Computed values

Compound, Space group, Functional, Result
Ni2AlSi, No. 194, DFT-r2SCAN, resistivity times mean free path along worst axis 16.4 ×10⁻¹⁶ Ω m²
TiCu3Zn, No. 63, DFT-r2SCAN, resistivity times mean free path along worst axis 38.8 ×10⁻¹⁶ Ω m²
Li6Eu2P5, No. 139, DFT-r2SCAN, resistivity times mean free path along worst axis 108 ×10⁻¹⁶ Ω m²; spin polarisation of current 35 %
AgSnGeTe3, No. 11, r2SCAN+rVV10, resistivity times mean free path along worst axis 220 ×10⁻¹⁶ Ω m²